DFT results

| crystal | theory | remark | refractive index at a wavelength of 1550 nm |
|---|---|---|---|
| Se0.39Te0.37As0.24 glass | r²SCAN with HSE06's shift | a learned potential made the glass | 3.510 |
| As0.49Te0.3Se0.21 glass | r²SCAN with HSE06's shift | a learned potential made the glass | 3.607 |
| Se0.49Ge0.3Sb0.21 glass | r²SCAN with HSE06's shift | a learned potential made the glass | 3.877 |
| Se0.79Ge0.16Ga0.05 glass | r²SCAN with HSE06's shift | a learned potential made the glass | 2.530 |
| Se0.55Ge0.27As0.18 glass | r²SCAN with HSE06's shift | a learned potential made the glass | 2.729 |
| Te0.39Ge0.33Se0.28 glass | r²SCAN with HSE06's shift | a learned potential made the glass | 3.508 |
| amorphous Ge29Sb28S43 | r²SCAN with HSE06's shift | a learned potential made the glass | 3.885 |
| Te0.77Se0.18Si0.05 glass | r²SCAN with HSE06's shift | a learned potential made the glass | 4.460 |